{"formula": "Si3As4", "sg": "P-43m", "xc": "WC", "isotropic Poisson ratio (VRH)": 0.239, "polycrystalline longitudinal sound velocity [km/s]": 5.387, "transverse sound velocity v_t of the polycrystalline aggregate [km/s]": 3.154, "θ_D from the mean sound velocity [K]": 373.4}